We ran r2SCAN on Ag3Mg2Ba in P6/mmm, No. 191 and found that its electronic density of states near the Fermi level (within about 0.4 eV) is 0.474 states/eV per atom and its highest Γ-point phonon frequency of the simulation cell is 241.7 1/cm.
When Al3Ni8B in P422, No. 89 is calculated with LDA, the electronic density of states near the Fermi level (within about 0.4 eV) is 0.678 states/eV per atom.